First-principles data

rutile TiO2 with 2 Y for Ti and 1 W for Ti in 16 formula units, lowest arrangement found, stress-free, space group P1, the ideal rutile cell's axes a ≤ b, single domain at 0 K and fixed strain
functional: r2SCAN+rVV10 with PBEsol's Born charges and ε∞
remark: this method missed its lab check; the rutile cell can't hold a distortion that may lower it; the cell is polar, so this may be a frozen ferroelectric's response; undoped rutile TiO2 comes out much too soft
minimum principal static relative permittivity: 96.2
second-largest principal static dielectric constant: 152
ε_static (largest eigenvalue): 242

gaseous CoCp(vtms), name: (cyclopentadienyl)(vinyltrimethylsilane)cobalt
functional: binary-encounter-Bethe (BEB) theory on G0W0 levels//ωB97X-D3(BJ)
remark: not checked against measurements
k_ion (Maxwellian electrons, kBT = 2 eV): 1.3e-15 m³/s
k_ion (Maxwellian electrons, kBT = 3 eV): 8.6e-15 m³/s
k_ion (Maxwellian electrons, kBT = 5 eV): 4.9e-14 m³/s
k_ion (Maxwellian electrons, kBT = 10 eV): 2.4e-13 m³/s

trivalent Si center back-bonded to two Si atoms and one O atom near the Si(001)/Al2O3 interface, 0.6 Å into the Si from interface 2, the lower (001) face of Si against Al2O3, total charge 0, reaction: Si• + NH3 → Si-NH2 + H
functional: HISS + transition-state theory with a kT/h prefactor
remark: one path at one site in one model; the bonds that change differ from those named; the released atom ends up bonded, not free; not checked against measurements
log10(k_reverse [s⁻¹]) at 125 °C, incl. ZPE: -0.9
log10(k_reverse [s⁻¹]) at 400 °C, incl. ZPE: 5.0

diamond cubic Si (Fd-3m), B on Si's site next to interstitial Cr, net spin 4 μB at charge +1 and 5 μB at charge 0
functional: HISS
remark: such barriers missed their lab check, and real ones can be far lower
Marcus barrier for hole capture in charge state 0: 0.24 eV

amorphous InZnO_x (In/Zn = 5/1), In atom (neighbours O at 2.05, 2.05, 2.06 and 2.18 Å; nearest metal In at 3.16 Å; 2.43 Å from the defect) at an O vacancy (charge +2; the missing O was bonded to 4 In; nearest metals In at 2.4 Å, In at 2.4 Å, In at 2.5 Å, In at 2.6 Å and Zn at 3.7 Å)
functional: LAK ΔSCF on r2SCAN geometries
remark: not checked against measurements; a learned potential made the glass; without the cell's charged background, about 0.2 eV higher per unit of positive charge
In 3d core-level shift (CLS) from the mean In binding energy in the pristine film: 0.75 eV

gaseous GeMe2(NH2), name: amidodimethylgermanium
functional: binary-encounter-Bethe (BEB) theory on G0W0 levels//ωB97X-D3(BJ)
remark: not checked against measurements
k_ion (Maxwellian electrons, kBT = 2 eV): 6.9e-16 m³/s
k_ion (Maxwellian electrons, kBT = 3 eV): 4.1e-15 m³/s
k_ion (Maxwellian electrons, kBT = 5 eV): 2.2e-14 m³/s
k_ion (Maxwellian electrons, kBT = 10 eV): 1e-13 m³/s

hexagonal BeO (P63mc), wurtzite phase, under pure shear stress on the (0001) plane in the [2-1-10] direction
functional: r²SCAN
normal strain εn across the shear plane at γ = 21%: 1.5 %
normal strain εn across the shear plane at γ = 24.5%: 1.8 %
normal strain εn across the shear plane at γ = 28%: 2.1 %
normal strain εn across the shear plane at γ = 31.5%: 2.2 %
normal strain εn across the shear plane at γ = 35%: 2.4 %
normal strain εn across the shear plane at γ = 38.5%: 2.3 %

monoclinic ZrO2 (P21/c), Mn atom occupying a Zr lattice site, charge 0, spin 3/2, about C1 symmetry, nucleus: Zr with 7 O at 2.06 to 2.28 Å, 3.3 Å from the atom with the most spin
functional: HSE
remark: not checked against measurements
quadrupolar coupling constant of ⁹¹Zr: -30.5 MHz
η: 0.11

4H-SiC (P63mc), Al on Si's site next to Cl on C's site, 4H polytype, charge -1, spin 1/2, on the hexagonal site of C and the quasi-cubic site of Si, about C1 symmetry, nucleus: Cl with 2 Si at 2.17 to 2.47 Å and 1 Al at 2.25 Å, part of the defect, 2.47 Å from the atom with the most spin
functional: PBEsol on HSE06 geometries
³⁵Cl quadrupole coupling constant: -16.0 MHz
spin-up minus spin-down electron count in the atom's Voronoi cell: 0.017 electrons

monoclinic HfO2, Hg atom occupying a Hf lattice site, charge -3, spin 1/2, about C1 symmetry, nucleus: O with 3 Hf at 2.09 to 2.14 Å, 2.59 Å from the atom with the most spin
functional: r2SCAN on HSE06 geometries
remark: this charge is never the stable one
e²qQ/h for ¹⁷O: 1.65 MHz
spin-up minus spin-down electron count in the atom's Voronoi cell: 0.050 electrons

Si nitride Si-N bond cleavage by H2PO4⁻ (Si(NHSiH3)2(NH2)-NH2 cluster, aqueous phase), explicit solvation by 3 further H2O, 1 mol dm⁻³ etchant, by an associative mechanism
functional: ωB97M-V/C-PCM//B3LYP-D4
remark: this method missed its lab check
ΔG of the reactant complex vs. separated reactants (25 °C): 38.4 kJ mol⁻¹
ΔG_TS1 relative to the sum of the isolated reactants (Si–O bond making, T = 25 °C): 53.8 kJ mol⁻¹
free energy of intermediate 1 (adduct) at 25 °C with respect to the separated reactants: -12.6 kJ mol⁻¹
second-intermediate free energy referenced to the free reactants (adduct, 25 °C): -12.8 kJ mol⁻¹
TS2 free energy referenced to the free reactants (H-transfer step, T = 25 °C): -1.8 kJ mol⁻¹
Int3 adduct free energy vs. free reactants (25 °C): -4.7 kJ mol⁻¹

reaction Si(CH3)(N(CH3)2)* → N(CH3)2* + SiCH3* on W(110)
functional: r2SCAN+rVV10//rev-vdW-DF2
remark: the same calculation in rev-vdW-DF2 missed its lab check
energy barrier for the surface reaction from the adsorbed initial state: 0.75 eV